First-principles data

We ran BEEF-vdW on PdAu4Sn (space group C2/m) (+2.25% biaxial strain in the (010) plane, other dimensions held) and found that its electronic DOS in a window of about ±0.2 eV centered on the Fermi energy is 0.373 states/eV per atom.
We ran HSE on Al$_2$GaAs$_3$ (space group C222$_1$, #20) (constrained to the GaAl$_2$P$_3$ lattice) and found that its calculated bandgap energy is 1.9 eV.
When PoCl (space group C2/m, #12) ((001)-plane biaxial strain: +1.5%) is calculated with LDA (remark: doubtful: it relaxed to a cell whose proportions differ from the given one's by over 8%; without LO-TO splitting), the maximum zone-center phonon frequency (no LO-TO splitting) is 189 cm-1.
We ran GGA-PBEsol on K2LuAlO4 (space group P2/m) and found that its incompressibility is 107 GPa.
When MoV$_2$Si (space group Ama2, #40) is calculated with r²SCAN, the formation energy from the elements is -0.5 eV per atom.
We ran MACE-MPA-0 (machine-learned potential) on In$_2$Ge$_2$Te$_7$ (space group Fd$\bar{3}$m, #227) and found that its cell volume per atom is 32 A^3/atom.
We ran MACE-MPA-0 (machine-learned potential) on Ta2Ti2Ir3Rh (space group Fmmm) (on the lattice of Ta2Mn2Ir3Rh) and found that its softest optical mode frequency at q = 0 (negative if unstable) is 47.59 cm-1.
When PdNiTi$_2$La (space group I4mm, #107) is calculated with GGA-PBEsol (remark: without LO-TO splitting), the maximum zone-center phonon frequency (no LO-TO splitting) is 260 cm-1.
We ran HSE on B$_4$N$_2$PAs (space group R3m, #160) (+0.8% [11$\bar{2}$0] uniaxial strain) and found that its cell volume per atom is 9 A^3/atom.
When PdNi (space group R$\bar{3}$m, #166) is calculated with r²SCAN, the electronic DOS in a window of about ±0.2 eV centered on the Fermi energy is 1.102 states/eV per atom, the mean magnitude of the group velocity on the Fermi surface is 3.291 10⁵ m/s, the DOS spin polarization near E$_F$ is -71.21 % and the largest on-site spin moment is 0.934 Bohr magnetons.
When Pt$_2$SiGe$_2$ (space group Cm, #8) is calculated with PET-OMat-S (machine-learned potential), the formation energy from the elements is -0.3 eV per atom.
We ran HSE on Cu$_2$AgPS$_4$ (space group Pmn2$_1$, #31) and found that its calculated minimum direct band gap is 2.593 eV.